| compound | symmetry | case | method | remark | formation energy [eV] |
|---|---|---|---|---|---|
| NaRhSe₂ | R3̄m | neutral Rh-on-Na antisite (Rh_Na), 28-atom simulation cell, with respect to the elemental phases | MACE-MPA-0 (machine-learned potential) | - | 2.8 |
| NbRu3Al2 | P4/mmm | neutral Al vacancy, 24-atom cell, from the pure elements | GGA-PBEsol | - | 4.4 |
| ordered Sn₀.₅Ge₂.₅C | P1 | neutral Sn vacancy defect (Vac_Sn), 32-atom simulation cell, with respect to the elemental phases | DFT-LDA | doubtful: it includes the strain energy of another functional's geometry | 3.0 |
| ordered In₂.₅Ga₀.₅S₄ | I4̄ | neutral S vacancy defect (Vac_S) (next to 4 In), 28-atom simulation cell, with respect to the elemental phases | PET-MAD-S 1.6 (machine-learned potential) | - | 1.2 |
| In₂NP | Cm | neutral In vacancy defect (Vac_In) (site 5 of 6), 36-atom simulation cell, with respect to the elemental phases | WC | doubtful: it includes the strain energy of another functional's geometry | 5.1 |
| Ca₈AuBi₅ | I4̄ | neutral Ca vacancy defect (Vac_Ca) (site 1 of 2), 28-atom simulation cell, with respect to the elemental phases | HSE | doubtful: it includes the strain energy of another functional's geometry | 2.8 |
| gasparite-(La) (LaAsO₄) | - | neutral As vacancy defect (Vac_As), 24-atom simulation cell, with respect to the elemental phases | HSE | - | 7.8 |
| ordered AlTa₀.₅Nb₀.₅O₄ | Cm | neutral O vacancy defect (Vac_O) (site 2 of 8), 36-atom simulation cell, with respect to the elemental phases | HSE | - | 6.2 |
| Al₂S₂Se | I4₁md | neutral S-on-Se antisite (S_Se), 40-atom simulation cell, with respect to the elemental phases | DFT-LDA | doubtful: it includes the strain energy of another functional's geometry | -0.4 |
| La2Se3 | P21/m | neutral Se vacancy (4-fold site), 30-atom cell, Se-rich | DFT-LDA | doubtful: it includes the strain energy of another functional's geometry | 2.8 |
| Y₃TaPt₁₂ | P4/mmm | neutral Pt-on-Y antisite (Pt_Y) (site 2 of 2), 32-atom simulation cell, with respect to the elemental phases | PET-OMAD-S (machine-learned potential) | - | 4.2 |
| HfTi₂N₃ | P4/nmm | neutral Ti-on-Hf antisite (Ti_Hf), 48-atom simulation cell, with respect to the elemental phases | PET-OMAD-S (machine-learned potential) | - | -0.2 |
| IrPt3Sb8 | R-3 | neutral Sb vacancy (next to 3 Pt and 1 Sb), 24-atom cell, from the pure elements | PET-OMAD-S (machine-learned potential) | - | 2.9 |
| Ba2MgZn3Al4 | P-4m2 | neutral Al interstitial, 30-atom cell, from the pure elements | HSE | doubtful: it includes the strain energy of another functional's geometry | 0.4 |
| Hf4AuSnN2 | P-6m2 | neutral Hf-on-Sn antisite, 32-atom cell, from the pure elements | r²SCAN | - | 0.4 |
| NbIrCo4 | F-43m | neutral Ir-on-Co antisite, 24-atom cell, from the pure elements | HSE | doubtful: it includes the strain energy of another functional's geometry | -0.6 |
| Pd₃Zn₂O₈ | C2/m | neutral Zn-on-Pd antisite (Zn_Pd) (site 1 of 2), 26-atom simulation cell, with respect to the elemental phases | HSE | doubtful: it includes the strain energy of another functional's geometry | 0.9 |
| La₂Rh₃GaSi₄ | P4̄m2 | neutral Si vacancy defect (Vac_Si) (site 3 of 3), 30-atom simulation cell, with respect to the elemental phases | GGA-PBEsol | - | 2.4 |
| Hf5Sb3 | Fmmm | neutral Sb-on-Hf antisite (4-fold site), 32-atom cell, Hf-rich | HSE | doubtful: it includes the strain energy of another functional's geometry | 5.2 |
| NaNiO6I | P312 | neutral Ni interstitial, 27-atom cell, from the pure elements | DFT-LDA | doubtful: it includes the strain energy of another functional's geometry | -0.3 |
| Cd₇Se₅Te₂ | R3m | neutral Cd vacancy defect (Vac_Cd) (site 7 of 7), 42-atom simulation cell, with respect to the elemental phases | r²SCAN | - | 3.4 |
| IrPtGe₂ | P2₁/m | neutral Ge vacancy defect (Vac_Ge) (6-fold site), 32-atom simulation cell, with respect to the elemental phases | GGA-PBEsol | - | 3.1 |
| Sn₃Ge₃Si₈ | P1 | neutral Ge-on-Si antisite (Ge_Si) (site 2 of 8), 42-atom simulation cell, with respect to the elemental phases | vdW-DF-cx | doubtful: it includes the strain energy of another functional's geometry | 0.0 |
| Ti₄GeC₂Bi | P6̄m2 | neutral Ti-on-Bi antisite (Ti_Bi), 32-atom simulation cell, with respect to the elemental phases | revTPSS | doubtful: it includes the strain energy of another functional's geometry | -0.1 |